First-principles data

Compound & Symmetry & System & Method & Remark & Result \\
\hline
Sr2Ca2Cd2P2BiSb & Cm & lattice parameters set to Sr2Ca2Mg2P2BiSb values & HSE06 & without LO-TO splitting & maximum zone-center phonon frequency (no LO-TO splitting) 256 cm-1 \\
Hf2PbCaO6 & Imm2 & - & HSE06 & - & calculated smallest valence-to-conduction band gap at the same k-point 4.678 eV \\
GaPd3Ca2 & R-3m & - & revTPSS & doubtful: it includes the strain energy of another functional's geometry & ΔE_f -0.7 eV/atom \\
ZrMgN2 & R-3m & - & HSE06 & - & calculated smallest valence-to-conduction band gap at the same k-point 3.185 eV \\
Al3PAs2 & P6_3mc & uniaxial strain ε = -3% along [1-100] & PBEsol & - & total energy per atom referenced to zero strain 6.959 meV atom⁻¹; uniaxial stress (tension positive) -3.283 GPa \\
MgGa2Se4 (magnesium gallium selenide) & Fd-3m & - & AM05 & - & lowest zone-center optical phonon frequency (negative if imaginary) 54.80 cm-1 \\
Li2CaTiO4 & I-42m & - & r2SCAN & - & ΔE_f -2.9 eV/atom \\
CaAg3Ga2 & Cmmm & - & rev-vdW-DF2 & - & V/N 20 A^3/atom \\
AuPdLaCa & Amm2 & - & PBEsol & - & lowest zone-center optical phonon frequency (negative if imaginary) 71.73 cm-1; electron-phonon coupling constant λ 0.328; mean free path l_e of conduction electrons at 300 K 6.742 nm \\
Al3Fe5 & Im-3m & - & LDA & - & net spin moment 0.5 μ_B/atom \\
GaCuNaBO4 & I-4 & - & r2SCAN & - & lowest zone-center optical phonon frequency (negative if imaginary) 70.15 cm-1 \\
CdRhIrTi & F-43m & - & HSE06 & - & Debye temperature (elastic) 356.7 K \\
NbAsP & P-1 & - & r2SCAN & - & V/N 17 A^3/atom \\
Bi2In2NiAg & F222 & - & HSE06 & - & calculated band-gap energy 0.0 eV \\
Mg3CdS3Se & R3m & - & LDA & - & ΔE_f -1.2 eV/atom \\
Sn2SiS2Se4 & P3m1 & under 1 GPa pressure & PET-OMat-S+D3(BJ) (machine-learned potential) & without LO-TO splitting & maximum zone-center phonon frequency (no LO-TO splitting) 445 cm-1 \\